| Compound | Space group | System | Functional | Remark | Result |
|---|---|---|---|---|---|
| α-GaN | - | complex formed by a manganese atom occupying a gallium lattice site and fluorine at an interstitial site | HSE06 | Mn_Ga–F_i can rearrange into a lower defect | transition level above valence band (+2/+1) 0.14 eV; transition level below conduction band (+2/+1) 3.06 eV; transition level above valence band (+1/0) 0.48 eV; transition level below conduction band (+1/0) 2.71 eV; transition level above valence band (0/-1) 1.08 eV; transition level below conduction band (0/-1) 2.12 eV |
| alpha-Al2O3 | R-3c, #167 | complex formed by a germanium atom occupying an aluminum lattice site and a zirconium atom occupying an aluminum lattice site | r2SCAN | some electrons of Ge_Al–Zr_Al(-3) may be the host's own | transition level above valence band (-2/-3) 7.16 eV |
| SrBiO2Br | Cmcm, #63 | oxygen vacancy | DD-RSH-CAM | further charges may be stable | transition level above valence band (+2/0) 2.76 eV; transition level below conduction band (+2/0) 2.51 eV; transition level above valence band (0/-1) 4.51 eV; transition level below conduction band (0/-1) 0.76 eV; transition level above valence band (-1/-2) 4.91 eV; transition level below conduction band (-1/-2) 0.36 eV |
| Cu2CdGeTe4 | I-42m | Pr on Cd's site | r²SCAN+rVV10 with HSE06 band edges | 4f levels left out | transition level above valence band (+1/0) 0.67 eV; transition level below conduction band (+1/0) 0.02 eV |
| HfZrO4 | P2_1, #4 | aluminum atom occupying a zirconium lattice site | r²SCAN with HSE06 band edges | further charges may be stable | transition level above valence band (+1/-1) 1.17 eV; transition level below conduction band (+1/-1) 4.54 eV |
| CdS | P6_3mc, #186 | sulfur-on-cadmium antisite defect, on the 2b lattice site, (x, y, z) = (1/3, 2/3, 0.17) | HSE06 | - | transition level above valence band (+2/+1) 0.29 eV; transition level below conduction band (+2/+1) 1.88 eV; transition level above valence band (+1/0) 0.84 eV; transition level below conduction band (+1/0) 1.33 eV; transition level above valence band (0/-1) 1.85 eV; transition level below conduction band (0/-1) 0.32 eV |
| V2O5 | Cc, #9 | manganese atom occupying a vanadium lattice site, position 4a, x/a = 0, y/b = 0.13, z/c = 0 | HSE06 | further charges may be stable | transition level above valence band (+2/+1) 1.07 eV; transition level below conduction band (+2/+1) 1.91 eV; transition level above valence band (+1/0) 1.28 eV; transition level below conduction band (+1/0) 1.70 eV; transition level above valence band (0/-2) 2.09 eV; transition level below conduction band (0/-2) 0.88 eV |
| Ba4Sb6O19 | I23 | C on O's site, site 24f at 0.02 0.29 0.66 | HSE06 | - | transition level above valence band (+4/+2) 0.20 eV; transition level below conduction band (+4/+2) 2.58 eV; transition level above valence band (+2/+1) 1.67 eV; transition level below conduction band (+2/+1) 1.11 eV |